Computed values

Re on Cu's site in Cu2O (space group Pn-3m) was studied in r²SCAN (remark: this charge state isn't settled), where its Q_Bader(Re), q = +2 equals 0.85 e. A substitutional rhenium impurity at the zirconium site (Re_Zr) in ordered PbZr₀.₅Ti₀.₅O₃ (space group R3m) was studied in r²SCAN, where its Q_Bader(Re), q = -3 equals 1.72 e. Within r²SCAN, a substitutional rhenium impurity at the aluminum site (Re_Al) in rhombohedral LAO (space group R-3c) is found to have a Q_Bader(Re), q = -2 of 1.12 e. A substitutional rhenium impurity at the lead site (Re_Pb) in galena (lead(II) sulfide) was studied in r2SCAN+rVV10, where its Q_Bader(Re), q = +2 equals 1.39 e.